PBEsol run on χ-WCo3, (10-10) in-plane biaxial strain of +0.8% finished: c = 4.077 Å, mass density = 13.29 g/cc, average nearest-neighbor distance = 2.464 Å, min. Co–1NN distance = 2.447 Å, maximum first-shell Co–neighbour separation r_max = 2.620 Å, (10-10) out-of-plane strain = -0.553 %; vs observed: unstrained WCo3 (DO19, P63/mmc): a = 5.12, c = 4.12 Å